Calculated properties

When delta1-molybdenum mononitride (+2.4% biaxial strain in the (0001) plane, other dimensions held) is calculated with PET-MAD-S 1.6 (machine-learned potential), the total energy per atom referenced to zero strain is 20.94 meV/atom and the half-trace of the in-plane stress tensor (compression negative) is 13.45 GPa.